{"compound": "the gas-phase reaction cyclo[C(CHCHO)CHCHCHCH] → cyclo[C(CHCO)CHCHCHCH] + H", "method": "a collision-limit estimate on ωB97M-V//PBE0-D3(BJ) with Lindemann falloff", "remark": "not checked against measurements", "log10 of an upper bound on the rate constant in s⁻¹ (300 °C, in 100 Pa of N2)": -10.7}
{"compound": "gas-phase reaction Al(Me-amd)(C2H5)2 → Al(C2H5)2 + Me-amd", "system": "Me-amd: N,N'-dimethylacetamidinate", "method": "a collision-limit estimate on CCSD(T)//PBE0-D3(BJ) with Lindemann falloff", "remark": "not checked against measurements; the program warned about an electronic state", "log10 of an upper bound on the rate constant in s⁻¹ (300 °C, in 100 Pa of N2)": -25.2}